DFT results

At the r2SCAN level, HgCd4S2Te3 [R3m] shows a formation energy of -0.53 eV per atom.